DFT results

1. Lu3NiRh2 (space group P4/mmm): r2SCAN total magnetic moment per atom 0.00 μB per atom
2. BaRuGa3 (space group Pm-3m): PBEsol total magnetic moment per atom 0.00 μB per atom